With r2SCAN meta-GGA, we obtain for rhombohedral Al3 Co1 Hf2 (R$\bar{3}$m) a net moment of 0.00 μB per atom. Calculations on orthorhombic La1 Pd5 Sn3 (Cmcm) with r2SCAN meta-GGA yield a volume of 20.9 Å³ per atom. With HSE06 hybrid DFT, we obtain for rhombohedral Cd5 S4 Se1 (R3m) a computed least direct gap of 1.68 eV. Calculations on monoclinic S2 Sb1 (C2/m) with HSE06 hybrid DFT yield a computed least direct gap of 1.84 eV and a computed band gap with spin-orbit coupling of 1.60 eV. Calculations on the hexagonal Mo3 Si1 Ta2(21$\bar{3}$0) surface (P6$_3$/mmc) with r2SCAN+rVV10 yield a work function of 3.99 eV. With r2SCAN+rVV10, we obtain for monoclinic In1 S1 Sb1 (C2/m) a bulk modulus of 20 GPa. With r2SCAN meta-GGA, we obtain for the tetragonal Be1 O4 Zn3(102) surface (I$\bar{4}$2m) a surface energy of 1.20 J/m². With r2SCAN meta-GGA, we obtain for rhombohedral N2 O3 Zr8 (R$\bar{3}$m) a volume of 14.8 Å³ per atom.